First-principles data

CsBr (cesium bromide), (10-10)-oriented film, ≈13 Å thick, Cs → Tl substitution at the outermost Cs sites; HSE06; electron affinity 1.9 eV
MgWO4 in C2/c, sheet, 2 layers; r²SCAN+rVV10; electron affinity 4.3 eV
AgCu2PSe4 in I-42m, (100) surface, 14.3 Å film; LDA; electron affinity 4.6 eV
SbAsTe3 in Pnma, sheet, 3 layers; HSE06+D3; electron affinity 4.1 eV